- hexagonal La2O3 in P-3m1, no. 164, Al–vacancy defect pair (Al(La)–Va(O)), charge +1, spin 1/2, on the O site with 6 La at a mean 2.73 Å, about Cs symmetry, nucleus: La with 6 O at 2.34 to 2.70 Å, with the most spin: PBEsol on HSE06 geometries (remark: the isotropic part lacks core polarization) isotropic part of the ¹³⁹La hyperfine tensor 245 MHz, anisotropic ¹³⁹La hyperfine coupling constant b (A∥ = a + 2b) 28.1 MHz